PBE run on PtNi3 intermetallic [#12] finished: volume per atom = 12.3 Å³ per atom